First-principles data

a 4-atom Co cluster on bare TiN(100), unreacted with the surface by r2SCAN+rVV10 (remark: this method missed its lab check) -> energy of the heaped or upright form less the flat-lying form 0.06 eV
Si(001)-(2×1):H surface, band of the Si-H stretch of SiH bonded to three Si (2 modes per cell) at the reacting site after the step H* + H* → H2(g) (with one atom from each of two neighbouring top atoms that aren't dimerised (SiH-H and SiH-H); each site atom also has an outer H), 2.4 nm² cell by r2SCAN+rVV10 (remark: not checked against measurements; this method's intensities are noisy on Si and Ge, and weak ones by twofold or more; the product may have lower forms) -> infrared intensity (per cell, field normal to the surface) 36 km/mol
surface step SiH3OC(CH3)(CHC(CH3)(O))* → SiH2OC(CH3)(CHC(CH3)(O))* + H* on the Si-terminated NiSi2(111) surface by harmonic transition-state theory on r2SCAN+rVV10//rev-vdW-DF2 (remark: the same calculation in rev-vdW-DF2 missed its lab check on barriers; a lower, chelated state may have been missed) -> log10 of the forward rate constant in s⁻¹ (200 °C) 4.8, log10 of the forward rate constant in s⁻¹ (300 °C) 6.1, log10 of the forward rate constant in s⁻¹ (400 °C) 7.0
β-Si3N4(0001) with 6.0 NH2 and 6.0 NH per nm², after replacing 6.0 NH2 per nm² by Br, 1.50 nm² cell by rev-vdW-DF2//r2SCAN+rVV10 -> shift of the vacuum level from the unmodified surface (against the potential deep in the slab) 2.12 eV
InGaZnO4 (amorphous, low density, 5.24 g/cm³), O atom (bonded to 1 In, 1 Ga and 1 Zn; 2.66 Å from the defect) at an O vacancy holding one H (charge -1; as H on metal; the missing O was bonded to 2 Ga and 2 Zn; nearest metals Ga at 1.8 Å, Zn at 2.5 Å, Ga at 2.9 Å, In at 3.3 Å and Zn at 3.5 Å) by r2SCAN meta-GGA (remark: not checked against measurements; a learned potential made the glass; it may ionize in a larger cell; metals trap two of the electrons, and in HSE06 such forms are almost never as stable as charge +1; includes a lasting rearrangement of the glass; without the cell's charged background, about 0.2 eV higher per unit of positive charge; with the core hole its sign may differ) -> initial-state O 1s binding-energy shift (relative to its element's mean in the defect-free film) 0.03 eV, initial-state O 1s binding-energy shift (relative to the same atom without the defect) -0.04 eV
Si-terminated NbSi2(10-12) slab with one Ge atom substituted for Si in its uppermost atomic plane by RPBE on rescaled rev-vdW-DF2 geometries (remark: the same calculation in rev-vdW-DF2 missed its lab check on pure metals) -> substitution energy (Ge taken from solid Ge, Si returned to solid Si) -0.15 eV, segregation energy (from the like site 4.1 Å deep, negative if this site is favored) -0.61 eV
unmodified (-111) face of monoclinic-phase ZrO2, etch step Cl2(g) → Cl (on 1 O and 1 Zr) + Cl (on 2 Zr) (Cl2 breaking its Cl-Cl bond), 1.33 nm² cell by r2SCAN+rVV10 -> zero-point correction to the adsorption energy before reaction 0.02 eV, zero-point correction to the reaction energy (from the separated reactants to the product) 0.03 eV
interstitial hydrogen at the commensurate Ru(0001)/NiAl(110) interface, one solute atom per 0.93 nm², matched at 8:15 surface cells, rotated by 30°, Ru strained by -0.2% and -2.2% by DFT (PBEsol) (remark: not checked against measurements; an idealized interface, with no sites tried inside the Ru) -> segregation energy from an interstitial site in bulk NiAl (negative if bound) (most stable site) -0.62 eV